First-principles data

Q: What does PBEsol on HSE06 geometries give for a pair made of H at an interstitial site and a substitutional Hf impurity at the Al site in sapphire (aluminum oxide) (-1 charge state, S = 1/2, symmetry close to C1)?
A: The combined contribution of all aluminum atoms to the net spin magnetisation is 0.13 electrons, the combined contribution of all hydrogen atoms to the net spin magnetisation is 0.06 electrons, the combined contribution of all hafnium atoms to the net spin magnetisation is 0.47 electrons and the combined contribution of all oxygen atoms to the net spin magnetisation is 0.35 electrons.

Q: What does PBEsol on HSE06 geometries give for a substitutional Re impurity at the Al site in aluminum nitride (q = +2, S = 1, approx. C3v)?
A: The combined contribution of all aluminum atoms to the net spin magnetisation is 0.17 electrons, the combined contribution of all nitrogen atoms to the net spin magnetisation is 0.56 electrons and the combined contribution of all rhenium atoms to the net spin magnetisation is 1.27 electrons.